First-principles data

[PBEsol ΔSCF on r²SCAN+rVV10 geometries] a-SiO₂ functionalized with OH at 4.1 groups/nm², N atom (in C4H12NSi; bonded to 2 C and Si; accepting an H bond from O) of the adsorbed product of the step O-H* + SiH2(NEt2)2 → O-SiH2(NEt2)* + HNEt2, adsorbed at a surface density of 0.69 × 10¹⁴ per cm² (remark: its lab check passed, but had no case like this; one small patch, and a learned potential made the glass; the surface is metastable, as it has a lower form; the product may have lower forms): N 1s BE (vs. E_vac of the adsorbate-free surface, one-point calibration to experiment) = 404.49 eV
[PBEsol ΔSCF on r²SCAN+rVV10 geometries] NH₂/NH-terminated a-Si₃N₄ (4.3 NH₂ nm⁻², 4.3 NH nm⁻²), surface N atom (bonded to 2 H and Si, and to Hf of the adsorbate; 0.1 Å above the adsorbate-free surface's top heavy atom) beside intact adsorbed HfCl4, adsorbed at a surface density of 0.86 × 10¹⁴ per cm² (remark: its lab check passed, but had no case like this; one small patch, and a learned potential made the glass; the surface is metastable, as it has a lower form): N 1s BE (vs. E_vac of the adsorbate-free surface, one-point calibration to experiment) = 403.38 eV, ΔE_B(N 1s) relative to the substrate line = 2.21 eV